4H-SiC (space group P63mc), Y on Si's site, 4H polytype, charge 0, spin 1/2, on the quasi-cubic site of Si, about Cs symmetry by PBEsol on HSE06 geometries → net spin on all the C atoms 0.85 electrons, net spin on all the Si atoms 0.07 electrons, net spin on all the Y atoms 0.09 electrons